Simulation summary

crystal	system	method	remark	result
elementary step CH2C* + * → CHC* + H* on Ir(100)	-	optB88-vdW//rev-vdW-DF2	the same calculation in rev-vdW-DF2 missed its lab check	activation barrier from the adsorbed reactant 0.44 eV
TiCl4* → TiCl3* + Cl* on Si-terminated C54-TiSi2(111) with preadsorbed CH3 at 8.8 nm⁻²	1.36 nm² cell	harmonic transition-state theory on r²SCAN+rVV10//rev-vdW-DF2	the same calculation in rev-vdW-DF2 missed its lab check on clean surfaces' barriers; the surface itself rearranges; may include a further rebuilding of the surface; may be too fast, as any rise to the separated fragments isn't counted	log10 of the reaction probability per collision from the gas (300 °C, if the layer doesn't block it) -11.2
monoclinic O2Zr	Rh_Zr, charge +1, spin 1, about C1 symmetry, nucleus: Zr with 7 O at 2.03 to 2.32 Å, 3.45 Å from the atom with the most spin	DD-PBE0 on HSE06 geometries	hardly checked against measurements for such a metal; the isotropic part lacks core polarization	axial ⁹¹Zr hyperfine coupling b (A∥ = a + 2b) -0.75 MHz
c-Si	Ge_Si–Cu_i center, charge 0, spin 1/2, about C2v symmetry, nucleus: Ge with 4 Si at 2.39 to 2.44 Å and 1 Cu at 2.79 Å, part of the defect, 2.79 Å from the atom with the most spin	DD-PBE0 on HSE06 geometries	probably depends on the cell's size	net spin on the atom (in its Voronoi cell) 0.009 electrons